{"formula": "silicon nitride wet-etch step in which water, aided by NH3, cleaves the Si-N bond of the model cluster Si(OH)3-NHSi(OH)3 in aqueous solution", "case": "3 further explicit waters, etchant at 1 mol/L, associative path", "xc": "PBE0-D3(BJ)/SMD//B3LYP-D4", "remark": "this method missed its lab check; ωB97M-V's Si-N barriers are far below those from measured etch rates", "largest free energy barrier at 25 °C measured from the reactants or any preceding minimum [kJ mol⁻¹]": 53.1, "decadic logarithm of the Eyring–Polanyi rate per bond in s⁻¹ at 25 °C with etchant at 1 mol dm⁻³": 3.5}
{"formula": "acidic Si-O hydrolysis of SiF3-OZr(OH)3 (Zr silicate cluster) with H3O⁺(aq)", "case": "3 further explicit waters, etchant at 1 mol/L, associative path", "xc": "r2SCAN-D4/SMD//B3LYP-D4", "remark": "this method missed its lab check; the metal has fewer neighbors than in many solids, so may react far more easily than its film; the metal may hold too few waters; forms with a further bridge, which can be much lower, were left out", "largest free energy barrier at 25 °C measured from the reactants or any preceding minimum [kJ mol⁻¹]": 49.2, "decadic logarithm of the Eyring–Polanyi rate per bond in s⁻¹ at 25 °C with etchant at 1 mol dm⁻³": 4.2}
{"formula": "the aqueous cleavage of the Si-C bond of Si(OH)3-CH3 (a cluster model of a low-k organosilicate) by OH⁻", "case": "2 further explicit waters, etchant at 1 mol/L, associative path", "xc": "ωB97M-V/SMD//B3LYP-D4", "remark": "this method missed its lab check; B3LYP-D4 and ωB97M-V disagree, so the saddle may be misplaced", "largest free energy barrier at 25 °C measured from the reactants or any preceding minimum [kJ mol⁻¹]": 122.5, "decadic logarithm of the Eyring–Polanyi rate per bond in s⁻¹ at 25 °C with etchant at 1 mol dm⁻³": -8.7, "log10 k_Eyring (second order, per bond, k in L mol⁻¹ s⁻¹, dilute limit, 25 °C)": -7.1}
{"formula": "Si nitride Si-N scission by HF (Si(OH)3-NH2 cluster, aqueous phase)", "case": "2 further explicit waters, etchant at 1 mol/L, associative path", "xc": "LC-ωPBE-D3(BJ)/SMD//B3LYP-D4", "remark": "this method missed its lab check; ωB97M-V's Si-N barriers are far below those from measured etch rates", "largest free energy barrier at 25 °C measured from the reactants or any preceding minimum [kJ mol⁻¹]": 26.7, "decadic logarithm of the Eyring–Polanyi rate per bond in s⁻¹ at 25 °C with etchant at 1 mol dm⁻³": 8.1}
{"formula": "the aqueous oxidation of the Si-H bond of SiH(OH)2-H by peracetic acid", "case": "3 further explicit waters, etchant at 1 mol/L, an alternative to the lowest path found, multistep oxidation", "xc": "ωB97M-V/C-PCM//B3LYP-D4", "remark": "this method missed its lab check", "largest free energy barrier at 25 °C measured from the reactants or any preceding minimum [kJ mol⁻¹]": 113.2}
{"formula": "aqueous Si-N acid hydrolysis of SiF3-N(SiH3)2 (SiN cluster model) with H3O⁺", "case": "2 further explicit waters, etchant at 1 mol/L, associative path", "xc": "PBE0-D3(BJ)/SMD//B3LYP-D4", "remark": "this method missed its lab check; ωB97M-V's Si-N barriers are far below those from measured etch rates", "largest free energy barrier at 25 °C measured from the reactants or any preceding minimum [kJ mol⁻¹]": 71.9, "decadic logarithm of the Eyring–Polanyi rate per bond in s⁻¹ at 25 °C with etchant at 1 mol dm⁻³": 0.2}
{"formula": "aqueous-phase scission by H3PO4 of the silicon–oxygen bond in SiF3-OPO(OH)2 (a cluster representing phosphorus-doped silica glass)", "case": "3 further explicit waters, etchant at 1 mol/L, associative path", "xc": "LC-ωPBE-D3(BJ)/SMD//B3LYP-D4", "remark": "this method missed its lab check", "Gibbs free energy barrier at 25 °C (largest rise from the reactants or any preceding minimum, including off-path minima) [kJ mol⁻¹]": 49.2, "decadic logarithm of the Eyring–Polanyi rate per bond in s⁻¹ at 25 °C with etchant at 1 mol dm⁻³": 4.2}
{"formula": "Si(OH)F2-GeH3 + HO2⁻ reaction in aqueous solution (Si–Ge bond oxidation, SiGe cluster model)", "case": "3 further explicit waters, etchant at 1 mol/L, multistep oxidation", "xc": "LC-ωPBE-D3(BJ)/SMD//B3LYP-D4", "remark": "this method missed its lab check; another of the molecules may react from a side branch more easily; rough, as its top isn't a saddle; ωB97M-V's barriers for Ge and SiGe are far above those from measured etch rates", "largest free energy barrier at 25 °C measured from the reactants or any preceding minimum [kJ mol⁻¹]": 50.1, "decadic logarithm of the Eyring–Polanyi rate per bond in s⁻¹ at 25 °C with etchant at 1 mol dm⁻³": 4.0}
{"formula": "Si–N hydrolysis at Si(NH2)2-NH in cyclic Si(NH2)2NH(SiH2NH) (silicon nitride cluster model, aq, H3PO4-assisted)", "case": "3 further explicit waters, etchant at 1 mol/L, associative path", "xc": "ωB97M-V/SMD//B3LYP-D4", "remark": "this method missed its lab check; ωB97M-V's Si-N barriers are far below those from measured etch rates", "largest free energy barrier at 25 °C measured from the reactants or any preceding minimum [kJ mol⁻¹]": 9.2, "decadic logarithm of the Eyring–Polanyi rate per bond in s⁻¹ at 25 °C with etchant at 1 mol dm⁻³": 11.2}
{"formula": "the aqueous oxidation of the Ge-Ge bond of Ge(OH)2F-GeH3 (a cluster model of germanium) by H2O2", "case": "3 further explicit waters, etchant at 1 mol/L, an alternative to the lowest path found, multistep oxidation", "xc": "ωB97M-V/SMD//B3LYP-D4", "remark": "this method missed its lab check; ωB97M-V's barriers for Ge and SiGe are far above those from measured etch rates", "largest free energy barrier at 25 °C measured from the reactants or any preceding minimum [kJ mol⁻¹]": 117.3}
{"formula": "the aqueous cleavage of the Ge-Si bond of GeH2(OH)-SiH3 (a cluster model of SiGe) by acid hydrolysis with H3O⁺", "case": "3 further explicit waters, etchant at 1 mol/L, direct path with no adduct", "xc": "ωB97M-V/C-PCM//B3LYP-D4", "remark": "this method missed its lab check; probably too high, as the hydronium must stay beside the bond; ωB97M-V's barriers for Ge and SiGe are far above those from measured etch rates", "largest free energy barrier at 25 °C measured from the reactants or any preceding minimum [kJ mol⁻¹]": 213.0, "decadic logarithm of the Eyring–Polanyi rate per bond in s⁻¹ at 25 °C with etchant at 1 mol dm⁻³": -24.5}
{"formula": "the aqueous cleavage of the Si-N bond of Si(NH2)3-NH2 (a cluster model of silicon nitride) by acid hydrolysis with H3O⁺", "case": "2 further explicit waters, etchant at 1 mol/L, associative path", "xc": "r2SCAN-D4/SMD//B3LYP-D4", "remark": "this method missed its lab check; ωB97M-V's Si-N barriers are far below those from measured etch rates", "largest free energy barrier at 25 °C measured from the reactants or any preceding minimum [kJ mol⁻¹]": 37.9, "decadic logarithm of the Eyring–Polanyi rate per bond in s⁻¹ at 25 °C with etchant at 1 mol dm⁻³": 6.2}